NaAgAl2S2Te2 in C2 / DFT-PBEsol (remark: doubtful: the cell and its end members may not have kept one structure) / energy of mixing ΔE_mix (reference states: AgAlSTe and NaAlSTe, both in space group I212121): 2.870 meV atom⁻¹